First-principles data

[DFT-r2SCAN] MgSc2C in R-3m, on the lattice of MgSc2O: phonon-limited resistivity at 300 K = 27.4 μΩ cm